{"compound": "Li₂KSbSeS₃", "space_group": "Cm, no. 8", "method": "r²SCAN", "mass density [g cm⁻³]": 2.917, "mean nearest-neighbour (NN) spacing [Å]": 2.502, "length of lattice vector a [Å]": 8.603, "b-axis lattice constant [Å]": 9.562, "c [Å]": 6.425, "conventional unit cell angle β [degrees]": 131.1}
{"compound": "AuSrO₂", "space_group": "C2/m, no. 12", "method": "r2SCAN+D3(BJ)-ATM", "atomic volume [A^3/atom]": 16}
{"compound": "NiMoHfSi₂", "space_group": "I4̄m2, no. 119", "method": "GGA-PBEsol", "mean density of states in a window of roughly ±0.2 eV centred on EF [states/eV per atom]": 0.712}
{"compound": "AlCs₂H₅", "space_group": "P4/mmm, no. 123", "method": "SCAN", "atomic volume [A^3/atom]": 20}
{"compound": "AlScN₂", "space_group": "P4̄m2, no. 115", "system": "+1% biaxial strain in the (110) plane", "method": "GLLB-SC", "theoretical lowest direct bandgap [eV]": 5.182}
{"compound": "YLaIn₄", "space_group": "F4̄3m, no. 216", "method": "WC", "heat of formation [eV/atom]": -0.5}
{"compound": "In₂MgSiO₆", "space_group": "R3̄, no. 148", "method": "PBE0", "arithmetic mean of the Voigt and Reuss shear moduli [GPa]": 100.6, "VRH-averaged elastic modulus E [GPa]": 249.9, "elastic stiffness constant C11 [GPa]": 345.4, "elastic stiffness constant C12 [GPa]": 126.8, "elastic stiffness constant C13 [GPa]": 56.56, "elastic stiffness constant C33 [GPa]": 299.2}
{"compound": "ilmenite-type calcium metaplumbate", "space_group": "R3̄, no. 148", "method": "TM", "remark": "doubtful", "hole effective mass (harmonic mean over directions) [mₑ]": 2.485}
{"compound": "GaPtRhHf", "space_group": "I4̄m2, no. 119", "method": "GGA-PBEsol", "c-axis resistivity scaling figure of merit (ρ0λ) [10⁻¹⁶ Ω m²]": 29.05, "Poisson's ratio νH in the Hill approximation": 0.373}
{"compound": "PbSn₂Ca₃Se₆", "space_group": "C2/m, no. 12", "method": "GW (G₀W₀@r2SCAN)", "theoretical lowest direct bandgap [eV]": 0.216}
{"compound": "In₃B₄P₄As₃", "space_group": "R3m, no. 160", "method": "rev-vdW-DF2", "remark": "doubtful: it includes the strain energy of another functional's geometry", "heat of formation [eV/atom]": -0.1}
{"compound": "NbTiGe", "space_group": "I4/mmm, no. 139", "method": "GGA-PBEsol", "elastic stiffness constant C33 [GPa]": 319.5, "elastic stiffness constant C44 [GPa]": 57.95, "Poisson's ratio νH in the Hill approximation": 0.378}
{"compound": "Pt3Pd", "space_group": "Cmmm", "system": "on the lattice of Pt3Cu", "method": "r²SCAN", "electron-phonon coupling constant λ": 0.456, "300 K electron mean free path [nm]": 6.506}
{"compound": "Cu₂AuPSe₄", "space_group": "I4̄2m, no. 121", "system": "on the lattice of AgCu2PSe4", "method": "r2SCAN+D4+SOC", "remark": "doubtful: the gap is so narrow that the bands may be crossed or inverted", "theoretical band gap Eg [eV]": 0.0}
{"compound": "Al5P2As2Bi", "space_group": "R3m", "system": "-1.5% biaxial strain in the (0001) plane", "method": "PET-OMAD-S (machine-learned potential)", "atomic volume [A^3/atom]": 23}
{"compound": "InAlSi₂O₇", "space_group": "C2, no. 5", "method": "LDA", "arithmetic mean of the Voigt and Reuss shear moduli [GPa]": 72.93, "VRH-averaged elastic modulus E [GPa]": 193.5, "highest Γ-point phonon frequency of the simulation cell [cm-1]": 1098, "Poisson's ratio νH in the Hill approximation": 0.327, "longitudinal sound speed in the polycrystalline material [km s⁻¹]": 7.974, "vt (polycrystal) [km s⁻¹]": 4.047}